DFT results

At the ωB97M-V/SMD//B3LYP-D4 level, the second transition state in the aqueous oxidation of the Si-H bond of Si(SiH3)(NH2)(OH)-H (a cluster model of silicon with nitrogen) by HO2⁻ (3 further explicit waters, etchant at 1 mol/L, multistep oxidation; at this point: H-O forms, Si-H breaks, O-O breaks and H transfer) (remark: probably too high, as this functional overestimates saddles with a long O-O bond) shows a Wiberg bond index of the Si–H bond to the leaving group of 0.52, an intrinsic atomic orbital (IAO) charge on the Si center of 1.29 e and a partial charge on the leaving hydrogen from intrinsic atomic orbital analysis of -0.20 e.
According to ωB97M-V/SMD//B3LYP-D4, the first transition state in the aqueous cleavage of the Si-H bond of Si(SiH3)2(OH)-H (a cluster model of silicon) by HF2⁻ (3 further explicit waters, etchant at 1 mol/L, associative path; at this point: Si-F forms) has a Wiberg bond index of the Si–H bond to the leaving group of 0.84, an intrinsic atomic orbital (IAO) charge on the Si center of 0.73 e, a partial charge on the leaving hydrogen from intrinsic atomic orbital analysis of -0.24 e and a Wiberg bond order of the Si–F bond being formed of 0.18.
At the ωB97M-V/SMD//B3LYP-D4 level, the intermediate in the aqueous cleavage of the Si-H bond of SiH3-H by F⁻ (3 further explicit waters, etchant at 1 mol/L, associative path; at this point: adduct) shows a Wiberg bond index of the Si–H bond to the leaving group of 0.78, an intrinsic atomic orbital (IAO) charge on the Si center of 0.69 e, a partial charge on the leaving hydrogen from intrinsic atomic orbital analysis of -0.29 e and a Wiberg bond order (WBO) of the new silicon–fluorine bond of 0.28.
At the ωB97M-V/SMD//B3LYP-D4 level, the first transition state in the aqueous oxidation of the Si-H bond of SiH(GeH3)2-H (a cluster model of SiGe) by HO2⁻ (3 further explicit waters, etchant at 1 mol/L, multistep oxidation; at this point: Si-O forms) shows a Wiberg bond index of the Si–H bond to the leaving group of 0.94, an intrinsic atomic orbital (IAO) charge on the Si center of 0.37 e, a partial charge on the leaving hydrogen from intrinsic atomic orbital analysis of -0.14 e and a Wiberg bond order of the Si–O bond being formed of 0.17.
At the ωB97M-V/SMD//B3LYP-D4 level, the second transition state in the aqueous oxidation of the Si-H bond of Si(OSiH3)(SiH3)(OH)-H (a cluster model of silicon with oxygen) by peracetic acid (3 further explicit waters, etchant at 1 mol/L, multistep oxidation; at this point: H-O forms, Si-H breaks, O-O breaks and H transfer) shows a Wiberg bond index of the Si–H bond to the leaving group of 0.59, an intrinsic atomic orbital (IAO) charge on the Si center of 1.29 e and a partial charge on the leaving hydrogen from intrinsic atomic orbital analysis of -0.22 e.
According to ωB97M-V/SMD//B3LYP-D4, the first transition state in the aqueous cleavage of the Si-H bond of Si(OSiH3)3-H (a cluster model of silicon's native oxide) by HF2⁻ with NH4⁺ (3 further explicit waters, etchant at 1 mol/L, its parts already together, associative path; at this point: Si-F forms) has a Wiberg bond index of the Si–H bond to the leaving group of 0.84, an intrinsic atomic orbital (IAO) charge on the Si center of 1.64 e, a partial charge on the leaving hydrogen from intrinsic atomic orbital analysis of -0.20 e and a Wiberg bond order of the Si–F bond being formed of 0.16.
According to ωB97M-V/SMD//B3LYP-D4, the first transition state in the aqueous oxidation of the Si-H bond of SiH-H on an edge of a ten-atom cage cut from silicon and capped with H, as on a (100) face (a cluster model of silicon) by H2O2 (3 further explicit waters, etchant at 1 mol/L, multistep oxidation; at this point: Si-O forms and 2 H transfers) has a Wiberg bond index of the Si–H bond to the leaving group of 0.88, an intrinsic atomic orbital (IAO) charge on the Si center of 0.47 e, a partial charge on the leaving hydrogen from intrinsic atomic orbital analysis of -0.16 e and a Wiberg bond order of the Si–O bond being formed of 0.30.
At the ωB97M-V/SMD//B3LYP-D4 level, the intermediate in the aqueous oxidation of the Si-H bond of SiH(GeH3)F-H (a cluster model of SiGe) by HO2⁻ (3 further explicit waters, etchant at 1 mol/L, multistep oxidation; at this point: adduct) shows a Wiberg bond index of the Si–H bond to the leaving group of 0.89, an intrinsic atomic orbital (IAO) charge on the Si center of 0.98 e, a partial charge on the leaving hydrogen from intrinsic atomic orbital analysis of -0.21 e and a Wiberg bond order (WBO) of the new silicon–oxygen bond of 0.47.
At the ωB97M-V/SMD//B3LYP-D4 level, the first intermediate in the aqueous cleavage of the Si-H bond of SiF3-H by HF (3 further explicit waters, etchant at 1 mol/L, associative path; at this point: adduct) shows a Wiberg bond index of the Si–H bond to the leaving group of 0.83, an intrinsic atomic orbital (IAO) charge on the Si center of 1.81 e and a partial charge on the leaving hydrogen from intrinsic atomic orbital analysis of -0.24 e.
According to ωB97M-V/SMD//B3LYP-D4, the intermediate in the aqueous oxidation of the Si-H bond of Si(OSiH3)2(SiH3)-H (a cluster model of silicon's native oxide) by H2O2 (3 further explicit waters, etchant at 1 mol/L, multistep oxidation; at this point: adduct) has a Wiberg bond index of the Si–H bond to the leaving group of 0.85, an intrinsic atomic orbital (IAO) charge on the Si center of 1.19 e and a partial charge on the leaving hydrogen from intrinsic atomic orbital analysis of -0.21 e.
At the ωB97M-V/SMD//B3LYP-D4 level, the transition state in the aqueous cleavage of the Si-H bond of Si(OSiH3)3-H (a cluster model of silicon's native oxide) by HCl (3 further explicit waters, etchant at 1 mol/L, its parts already together, direct path with no adduct; at this point: Si-Cl forms, Si-H breaks and 2 H transfers) shows a Wiberg bond index of the Si–H bond to the leaving group of 0.34, an intrinsic atomic orbital (IAO) charge on the Si center of 1.69 e, a partial charge on the leaving hydrogen from intrinsic atomic orbital analysis of -0.22 e and a Wiberg bond order of the Si–Cl bond being formed of 0.57.
According to ωB97M-V/SMD//B3LYP-D4, the transition state in the aqueous oxidation of the Si-H bond of Si(GeH3)2(SiH3)-H (a cluster model of SiGe) by peracetic acid (3 further explicit waters, etchant at 1 mol/L, one-step oxidation; at this point: Si-O forms, H-O forms, Si-H breaks, O-O breaks and H transfer) (remark: probably too high, as this functional overestimates saddles with a long O-O bond) has a Wiberg bond index of the Si–H bond to the leaving group of 0.63, an intrinsic atomic orbital (IAO) charge on the Si center of 0.13 e, a partial charge on the leaving hydrogen from intrinsic atomic orbital analysis of 0.01 e and a Wiberg bond order of the Si–O bond being formed of 0.12.